{"formula": "ordered Sn₁.₅Ge₁.₅N₄", "sg": "P6̄", "xc": "SevenNet-l3i5 (machine-learned potential)", "C44 [GPa]": 43.86}
{"formula": "Li₂ClF", "sg": "P4/mmm", "xc": "DFT (LDA)", "theoretical bandgap energy [eV]": 6.17}
{"formula": "CoCu2Al", "sg": "P4mm", "case": "Au substituting for Cu (next to 2 Al, 4 Co and 8 Cu), 1 in 16", "xc": "DFT-PBEsol", "substitution energy E_sub [eV]": 0.08}
{"formula": "BiSbBr₆", "sg": "R3", "case": "2D sheet, 1-layer slab", "xc": "DFT (LDA)", "remark": "doubtful: it includes the strain energy of another functional's geometry", "formation energy [eV per atom]": -0.91}
{"formula": "In₂AlN₃", "sg": "P3m1", "case": "neutral In antisite on the Al site (InAl) (site 2 of 2), supercell of 36 atoms", "xc": "HSE06@PBE", "theoretical largest energy gap near the Fermi level [eV]": 1.114, "theoretical HOMO-LUMO gap [eV]": 1.114}
{"formula": "ordered TiGe₀.₅Si₁.₅", "sg": "C222", "case": "Si-site Ga (GaSi) (site 1 of 3), with 16.7% gallium", "xc": "DFT-r2SCAN", "near-Fermi-level density of states (DOS, window half-width ≈ 0.4 eV) [states/eV per atom]": 0.416}
{"formula": "Ni₂GaAs", "sg": "Pmn2₁", "xc": "DFT-PBE", "near-Fermi-level density of states (DOS, window half-width ≈ 0.2 eV) [states/eV per atom]": 0.392}
{"formula": "Li2Fe2PAs", "sg": "Cmm2", "case": "under +1% of biaxial strain in the (110) plane", "xc": "DFT-PBEsol", "unit-cell parameter a [Å]": 5.198, "unit cell dimension b [Å]": 5.290, "cell length c [Å]": 6.046}